PBEsol predicts that a neutral vacancy on the O sublattice (next to 1 Hf and 1 Zr) in HfZr3O8 [I-42m] (supercell size: 24 atoms) has a calculated largest gap near EF of 2.469 eV and a calculated energy of the lowest unoccupied state relative to the highest occupied state of 0.885 eV.
MACE-MPA-0 (machine-learned potential) predicts that GaLuO3 [R3c] has a single-crystal elastic constant C44 of 64.46 GPa, an ω_max(Γ) of the simulation cell of 615.4 cm-1, a ν_VRH of 0.308, a longitudinal wave velocity of the polycrystalline aggregate of 5.351 km/s, a transverse sound velocity vt of the polycrystalline aggregate of 2.820 km/s and a θD from the mean sound velocity of 414.9 K.
r²SCAN+rVV10 gives the (001) surface of Pd3B [Pnma] (9.7 Å film) (remark: doubtful: it includes the strain energy of another functional's geometry) a surface formation energy of 1.82 J m-2.
PBE predicts that WMo [Cmmm] has a unit cell dimension a of 3.170 Å, a b lattice parameter of 4.489 Å, a c of 13.44 Å, a crystal density of 14.57 g cm⁻³, a mean nearest-neighbour distance of 2.738 Å and a shortest nearest-neighbor distance of 2.731 Å.
PET-MAD-S 1.6+D3(BJ) (machine-learned potential) gives a neutral Sn-on-Se antisite (next to 3 Sn) in SnZnSe2 [R3m] (28-atom cell, from the pure elements) an E_form of 1.91 eV.
PBE+D3(BJ) gives In3GaSe4 [P1] a crystal density of 6.070 g cm⁻³, a mean nearest-neighbour distance of 2.595 Å, a unit cell dimension a of 6.097 Å, a b lattice parameter of 6.098 Å, a c of 6.112 Å and a mean bond length at the In site for 4-fold coordination of 2.711 Å.
PBEsol gives Se-site Sb (site 2 of 4) in Cd3Hg3S2Se4 [P3m1] (x_Sb = 25%) a calculated energy of the lowest unoccupied state relative to the highest occupied state of 0.000 eV.
HSE06@PBE predicts that the (010) surface of InAl2Sb3 [Imm2] (20.2 Å film) has a calculated band gap of 1.16 eV.